With r2SCAN+rVV10, we obtain for a neutral Nb vacancy in Nb2Cr3Al (R-3m) (24-atom cell, from the pure elements) an energy of formation of 5.2 eV.